Calculated properties

[PBEsol] ordered In0.5Ga0.5MnO3 (space group R3), N at the O position (N_O) (3-fold site), 1 in 24: substitution energy = 2.92 eV
[r2SCAN] Sc2Ir6B (space group Fm-3m), Nb substituting for Sc, 1 in 8: substitution energy = 0.27 eV
[PBEsol] Ga6Sr (space group P4/mmm), Hg at the Ga position (Hg_Ga) (3-fold site), 1 in 24: substitution energy = 0.12 eV
[PBEsol] rock-salt SnSe (space group Fm-3m), Rh at the Sn position (Rh_Sn), 1 in 27 (remark: doubtful): substitution energy = 1.85 eV
[r²SCAN+rVV10] Mo3TiS5Se3 (space group Cm), In at the Mo position (In_Mo) (site 3 of 3), 1 in 6: substitution energy = 3.20 eV
[r2SCAN] In8IrLa2 (space group Cmmm), Zr at the La position (Zr_La), 1 in 6: substitution energy = 1.36 eV
[PET-OMat-S (machine-learned potential)] Al5Mo (space group P6322), In at the Al position (In_Al) (site 2 of 3), 1 in 30: substitution energy = 1.26 eV
[HSE06] NiCu2AsS4 (space group I-42m), Ag at the Cu position (Ag_Cu), 1 in 8 (remark: doubtful: it includes the strain energy of another functional's geometry): substitution energy = 0.70 eV
[HSE06] M-type LuTaO4 (space group C2/c), Li substituting for Ta, 1 in 4: substitution energy = 12.67 eV
[PBEsol] Al2Co (space group P4/mmm), Zn at the Al position (Zn_Al), 1 in 16: substitution energy = 0.40 eV
[MACE-MPA-0 (machine-learned potential)] M-type GdTaO4 (space group C2/c), La substituting for Gd, 1 in 4: substitution energy = -0.04 eV
[r²SCAN+rVV10] orthorhombic ZnCu2GeS4, Ca at the Cu position (Ca_Cu), 1 in 8 (remark: doubtful: it includes the strain energy of another functional's geometry): substitution energy = -1.56 eV
[PBEsol] WC-type MoN (space group P-6m2), Mg substituting for Mo, 1 in 27 (remark: doubtful): substitution energy = -1.35 eV
[HSE06+D3(BJ)] ZrPt3TeSe7 (space group P3m1), P at the Se position (P_Se) (site 7 of 7), 1 in 21: substitution energy = 0.07 eV
[HSE06+D3(BJ)] 1T-VSe2 (space group P-3m1), P substituting for Se, 1 in 18: substitution energy = 0.89 eV
[WC] Nb4TaZrN6 (space group P3m1), Sb at the Nb position (Sb_Nb) (site 4 of 4), 1 in 16 (remark: doubtful: it includes the strain energy of another functional's geometry): substitution energy = 6.50 eV
[PET-OMat-S (machine-learned potential)] Pt7CaSr2Si2 (space group C2/m), Ba at the Sr position (Ba_Sr), 1 in 6: substitution energy = 0.46 eV
[optB86b-vdW] Ga2AuLa (space group R-3m), In at the Ga position (In_Ga), 1 in 16 (remark: doubtful: it includes the strain energy of another functional's geometry): substitution energy = 0.46 eV
[PBEsol] RuP3 (space group P-1), Te at the P position (Te_P) (site 4 of 6), 1 in 36: substitution energy = 2.89 eV
[HSE06] PtZr2Si2 (space group P4/mbm), Au at the Pt position (Au_Pt), 1 in 6: substitution energy = 1.84 eV
[LDA] ordered HfSnS3.5Se0.5 (space group Pm), Al at the Sn position (Al_Sn) (next to 4 S and 2 Se), 1 in 4 (remark: doubtful: it includes the strain energy of another functional's geometry): substitution energy = -0.89 eV
[r2SCAN] AlPdPt2 (space group P4/mbm), Zn at the Al position (Zn_Al), 1 in 8: substitution energy = 1.30 eV
[SCAN+rVV10] SrBi2O6 (space group P-31m), Mg substituting for Bi, 1 in 6 (remark: doubtful: it includes the strain energy of another functional's geometry): substitution energy = 0.43 eV
[SevenNet-0+D3(BJ) (machine-learned potential)] tetradymite (Bi2Te2S) (space group R-3m), Si substituting for Bi, 1 in 14: substitution energy = 0.94 eV
[r2SCAN] BaSiSe3 (space group C2/m), In substituting for Si, 1 in 8: substitution energy = 1.30 eV
[PET-OMat-S+D3(BJ) (machine-learned potential)] CdHgTe2 (space group P3m1), Li substituting for Hg (site 2 of 2), 1 in 8: substitution energy = -1.17 eV
[r2SCAN] Pd3IrNb4Si4 (space group Pm), Ga at the Si position (Ga_Si) (site 4 of 4), 1 in 8: substitution energy = 0.85 eV
[r2SCAN] PtBa2Si (space group Amm2), Al at the Si position (Al_Si), 1 in 8: substitution energy = 0.66 eV
[PBEsol] RhCaN (space group P42/mmc), Ir at the Rh position (Ir_Rh), 1 in 8: substitution energy = -0.09 eV
[HSE06] B2 AlPd, Nb at the Al position (Nb_Al), 1 in 16 (remark: doubtful): substitution energy = 2.55 eV
[HSE06] Ti6CN2 (space group P42/mnm), As at the N position (As_N), 1 in 8: substitution energy = 4.53 eV
[HSE06] Sr2Ti3O8 (space group C2/m), Sc substituting for Ti (site 2 of 2), 1 in 6 (remark: doubtful: it includes the strain energy of another functional's geometry): substitution energy = 2.33 eV